Compound  Space group  Case  Method  Remark  Result
monoclinic ZrO₂  P2₁/c  chlorine–germanium complex (Cl(O)–Ge(Zr)), charge 0, spin 1/2, on the O site with 3 Zr at a mean 2.09 Å, about C1 symmetry, nucleus: O with 1 Ge at 1.82 Å and 2 Zr at 2.06 to 2.17 Å, 1.82 Å from the atom with the most spin  HSE06  this charge is never the stable one  net p-electron spin within the atom's projector augmented-wave sphere 0.040 electrons
m-HfO₂  -  tungsten–oxygen complex (W(Hf)–Oᵢ), charge -1, spin 1/2, about C1 symmetry, nucleus: O with 3 Hf at 2.17 to 2.27 Å and 1 W at 2.25 Å, 2.25 Å from the atom with the most spin  PBEsol on HSE06 geometries  -  Fermi contact hyperfine coupling a_iso of ¹⁷O -1.51 MHz; A_dip(¹⁷O) (A∥ = A_iso + 2A_dip) -2.87 MHz; electric quadrupole interaction constant eQV_zz/h of O-17 -2.05 MHz; N↑ − N↓ in the atom's Voronoi cell 0.026 electrons